Calculated properties

When the IrCo₂Cu₂Al₅ (010) surface in C2/m (slab thickness = 8.0 Å) is calculated with DFT (r2SCAN), the mean NN distance is 2.420 Å, the z_max − z_min of the slab's atomic positions is 6.111 Å and the minimum interatomic distance is 2.379 Å.
When the CoPd₂ (001) surface in I4/mmm (slab thickness = 11.1 Å) is calculated with DFT (r2SCAN), the mean NN distance is 2.605 Å, the z_max − z_min of the slab's atomic positions is 9.186 Å and the minimum interatomic distance is 2.591 Å.
When a 2D form of Sb₂SSe₂ in R3m (2-layer) is calculated with HSE06+D3, the mean NN distance is 2.763 Å, the vertical distance between the top and bottom atoms is 16.38 Å and the mean layer spacing is 9.666 Å.
When the KClF₆ (112̄0) surface in R3̄ (slab thickness = 7.5 Å) is calculated with DFT (r2SCAN), the mean NN distance is 1.898 Å, the z_max − z_min of the slab's atomic positions is 6.766 Å and the minimum interatomic distance is 1.718 Å.
When a 2D form of Pb₂CdO₂Cl₂ in C2/m (2-layer) is calculated with r2SCAN+rVV10, the mean NN distance is 2.362 Å, the vertical distance between the top and bottom atoms is 10.21 Å and the mean layer spacing is 6.439 Å.
We ran hybrid DFT (HSE06) on the (11-20) surface of RbLiPdF6 in P312 (7.9 Å film) and found that its mean NN distance is 1.928 Å, its z_max − z_min of the slab's atomic positions is 7.480 Å and its minimum interatomic distance is 1.679 Å.
When the Au₅Cu₄ (001) surface in I4/mmm (slab thickness = 3.6 Å) is calculated with DFT (r2SCAN), the mean NN distance is 2.526 Å, the z_max − z_min of the slab's atomic positions is 1.867 Å and the minimum interatomic distance is 2.383 Å.
When the Al₄PAs₃ (112̄0) surface in P3m1 (slab thickness = 9.9 Å) is calculated with hybrid DFT (HSE06), the mean NN distance is 2.396 Å, the z_max − z_min of the slab's atomic positions is 8.422 Å and the minimum interatomic distance is 2.293 Å.